First-principles data

non-crystalline Ga2O3, Ga atom (bonded to 4 O; 3.06 Å from the defect) at interstitial H (charge +1; as a hydroxyl; nearest metals Ga at 2.4 Å, Ga at 2.5 Å, Ga at 2.8 Å, Ga at 3.0 Å and Ga at 3.1 Å)
functional: r²SCAN
remark: such values missed their lab check; a learned potential made the glass; includes a lasting rearrangement of the glass
⁷¹Ga quadrupolar coupling constant C_Q: -13.4 MHz
η (EFG): 0.62

amorphous indium gallium oxide with an atomic In:Ga ratio of 1:5, Ga atom (bonded to 4 O; to 5 O without the defect; 2.49 Å from the defect) at an O vacancy holding two H (charge +2; as one H on metal and a hydroxyl; the missing O was bonded to 3 Ga; nearest metals Ga at 1.8 Å, Ga at 2.1 Å, Ga at 2.1 Å, Ga at 3.1 Å and Ga at 3.6 Å)
functional: HSE06 on r2SCAN geometries
remark: such values missed their lab check; a learned potential made the glass
⁷¹Ga quadrupolar coupling constant C_Q: 23.8 MHz

amorphous gallium zinc oxide with an atomic Ga:Zn ratio of 5:1, Ga atom (bonded to 5 O; 2.58 Å from the defect) at interstitial H (charge -1; as a hydroxyl; nearest metals Ga at 2.4 Å, Zn at 2.5 Å, Zn at 2.5 Å, Ga at 2.6 Å and Ga at 2.7 Å)
functional: HSE06 on r2SCAN geometries
remark: such values missed their lab check; a learned potential made the glass; metals trap two of the electrons; includes a lasting rearrangement of the glass
⁷¹Ga quadrupolar coupling constant C_Q: -11.6 MHz

amorphous In-Ga-Zn oxide (In:Ga:Zn = 2:1:1), Ga atom (bonded to 4 O at 1.87 to 1.90 Å), defect-free, quenched sample 8
functional: r²SCAN
remark: such values missed their lab check; a learned potential made the glass
⁷¹Ga quadrupolar coupling constant C_Q: -13.2 MHz
η (EFG): 0.77

non-crystalline In–Ga–Zn oxide with [In]:[Ga]:[Zn] = 1:2:1, Ga atom (bonded to 4 O; 3.33 Å from the defect) at an O vacancy holding one H (charge -1; as H on metal; the missing O was bonded to 1 In and 2 Zn; nearest metals Zn at 1.7 Å, Zn at 1.9 Å, In at 2.3 Å, Ga at 3.3 Å and Ga at 3.7 Å)
functional: LAK on r2SCAN geometries
remark: such values missed their lab check; a learned potential made the glass; metals trap two of the electrons, and in HSE06 such forms are almost never as stable as charge +1
⁷¹Ga quadrupolar coupling constant C_Q: 16.5 MHz

amorphous gallium zinc oxide with an atomic Ga:Zn ratio of 2:1, Ga atom (bonded to 4 O; 3.94 Å from the defect) at an O vacancy (charge 0; the missing O was bonded to 2 Ga and 1 Zn; nearest metals Ga at 1.4 Å, Ga at 1.7 Å, Zn at 2.1 Å, Ga at 3.5 Å and Ga at 3.8 Å)
functional: r²SCAN
remark: such values missed their lab check; a learned potential made the glass
⁷¹Ga quadrupolar coupling constant C_Q: 24.6 MHz
η (EFG): 0.74

amorphous In-Ga-Zn oxide (In:Ga:Zn = 1:3:2), Ga atom (bonded to 4 O; 3.57 Å from the defect) at an O vacancy (charge 0; the missing O was bonded to 1 Ga and 3 Zn; nearest metals Zn at 1.2 Å, Ga at 1.4 Å, Zn at 3.0 Å, Zn at 3.2 Å and Ga at 3.2 Å)
functional: LAK on r2SCAN geometries
remark: such values missed their lab check; a learned potential made the glass; includes a lasting rearrangement of the glass
⁷¹Ga quadrupolar coupling constant C_Q: 23.2 MHz

amorphous In-Ga-Zn oxide (In:Ga:Zn = 3:2:1), Ga atom (bonded to 5 O at 1.85 to 2.08 Å), defect-free, quenched sample 4
functional: HSE06 on r2SCAN geometries
remark: such values missed their lab check; a learned potential made the glass
⁷¹Ga quadrupolar coupling constant C_Q: -28.3 MHz